Simulation summary

PET-OMAD-S (machine-learned potential) predicts that hexagonal lithium peroxide (space group P-6m2, #187) (under 8 GPa) has a mean κ_lat (T = 300 K) of 10.30 W m⁻¹ K⁻¹, a lattice thermal conductivity perpendicular to the c axis at room temperature of 8.802 W m⁻¹ K⁻¹, a lattice contribution to the c-axis thermal conductivity at room temperature of 13.30 W m⁻¹ K⁻¹ and a κl,avg (300 K, no isotope scattering) of 10.38 W m⁻¹ K⁻¹.
GGA-PBEsol predicts that YInCu2O4 (space group P-6m2) (2 + 2 superlattice) has a mean κ_lat (T = 300 K) of 7.967 W m⁻¹ K⁻¹, a lattice thermal conductivity perpendicular to the c axis at room temperature of 7.711 W m⁻¹ K⁻¹, a lattice contribution to the c-axis thermal conductivity at room temperature of 8.479 W m⁻¹ K⁻¹ and a κl,avg (300 K, no isotope scattering) of 8.021 W m⁻¹ K⁻¹.
PET-OMat-S+D3(BJ) (machine-learned potential) gives tetragonal rubidium mercury oxide (Rb2HgO2) (space group I4/mmm, #139) (-2% biaxial strain parallel to (110)) a mean κ_lat (T = 300 K) of 1.980 W m⁻¹ K⁻¹, a lattice thermal conductivity perpendicular to the c axis at room temperature of 1.544 W m⁻¹ K⁻¹, a lattice contribution to the c-axis thermal conductivity at room temperature of 2.853 W m⁻¹ K⁻¹ and a κl,avg (300 K, no isotope scattering) of 1.986 W m⁻¹ K⁻¹.
PET-OMAD-S (machine-learned potential) predicts that HfO2 (space group Pca21) has a mean κ_lat (T = 300 K) of 10.77 W m⁻¹ K⁻¹ and a κl,avg (300 K, no isotope scattering) of 10.80 W m⁻¹ K⁻¹. Experimentally, HfO2 (phase not stated) has a thermal conductivity of 1.14 W/(m K) (298 to 698 K).